DFT results

We ran HISS on the (100) facet of Na4GaI5 in C2/m, #12 (d_slab = 6.6 Å) and found that its calculated direct band gap is 3.582 eV.
We ran N12-SX on the (100) facet of Pb4S3Se in P21/m, #11 (d_slab = 7.9 Å) and found that its calculated direct band gap is 1.930 eV.
When the (100) facet of HgZnTe2 in Pmn21, #31 (d_slab = 4.4 Å) is calculated with HSE, the calculated direct band gap is 2.463 eV.
We ran HISS on the (100) facet of Ruddlesden-Popper distrontium titanate (d_slab = 7.7 Å) and found that its calculated direct band gap is 4.743 eV.